According to revTPSS, TiWN (P3m1) (-1.5% uniaxial strain along [0001]) has a computed band-gap energy of 0.00 eV.
According to r2SCAN+rVV10, SiH4 (Cmcm) has a DOS within ~0.2 eV of E$_F$ of 0.117 states/eV per atom.